{"formula": "AgCrHfS4", "sg": "P2/m, No. 10", "xc": "r²SCAN shifted to the HSE06 gap", "n at 589 nm along the indicatrix axis 11° from the crystallographic c axis": 3.25, "index of refraction at 589 nm along a principal axis tilted 15° from a": 3.60, "real part of the refractive index for E ∥ b at 589 nm": 3.79}
{"formula": "Tl2TbBiS4", "sg": "P2/m, No. 10", "xc": "r²SCAN+rVV10 shifted to the HSE06 gap", "index of refraction at 589 nm along a principal axis tilted 13° from a": 3.48, "real part of the refractive index for E ∥ b at 589 nm": 3.59, "n at 589 nm along the indicatrix axis 31° from the crystallographic c axis": 3.70}
{"formula": "C7H9NO", "sg": "P21/c, No. 14", "xc": "r²SCAN+rVV10 shifted to the HSE06 gap", "index of refraction at 589 nm along a principal axis tilted 14° from a": 1.64, "real part of the refractive index for E ∥ b at 589 nm": 1.77, "n at 589 nm along the indicatrix axis 17° from the crystallographic c axis": 1.90}
{"formula": "CsRb2BO3", "sg": "Pmmn, No. 59", "xc": "r²SCAN shifted to the HSE06 gap", "refractive index at 589 nm for light polarized along a": 1.68, "real part of the refractive index for E ∥ b at 589 nm": 1.64, "refractive index nc at 589 nm": 1.70}